Computed values

When CuGaIrTi (F-43m) is calculated with WC, the energy of formation is -0.51 eV per atom.
We ran PET-OMAD-S (machine-learned potential) on Al3PAs2 (P3m1) (-1% uniaxial strain along [1-100]) and found that its volume is 21.9 Å³ per atom.